hafnium zirconium molybdenum nitride HfZrMo₂N₄ [Cm, no. 8] / revPBE (remark: doubtful: it includes the strain energy of another functional's geometry) / energy relative to the Pmm2 ordering with 46% unlike pairs -174.5 meV per atom